Calculated properties

Compound	Space group	Method	Remark	Alloy formation enthalpy from the Fm3̄m parent compounds Ba₂ScNbO₆ and Ca₂ScNbO₆ [meV/atom]
BaCaScNbO₆	F4̄3m, #216	MACE-MPA-0 (machine-learned potential)	doubtful: the cell and its end members may not have kept one structure	9.948